Calculated properties

## aminated monoclinic HfO2(001) (bridging NH2: 3.8 nm⁻², bridging OH: 3.8 nm⁻²), Cl atom (bonded to Hf, and to Hf of the surface; accepting an H bond from N; one of 2 alike) of intact adsorbed HfCl4, at a coverage of 0.95/nm²
r2SCAN ΔSCF on r2SCAN+rVV10 geometries results
remark: not checked against measurements; the surface is metastable, as it has a lower form
Cl 2p3/2 XPS chemical shift referenced to the Cl atom bonded to Hf in the free HfCl4 molecule: -3.00 eV
initial-state component of the Cl 2p3/2 binding energy shift with respect to Cl bound to Hf in gaseous HfCl4: -1.69 eV
Cl 2p3/2 core-level shift minus its initial-state part, relative to Cl bonded to Hf in gas-phase HfCl4: -1.31 eV

## alpha-alumina [R-3c], hafnium replacing aluminum adjacent to hafnium replacing aluminum (Hf_{Al}–Hf_{Al}), charge +1, spin 1/2, about D3 symmetry, nucleus: O with 4 Al at 1.81 to 1.98 Å, 4.49 Å from the atom with the most spin, mean of 6 alike
r2SCAN on HSE06 geometries results
eQV_zz/h at the ¹⁷O nucleus: 2.45 MHz
∫(ρ↑ − ρ↓) dV over the atom's Voronoi cell: 0.001 electrons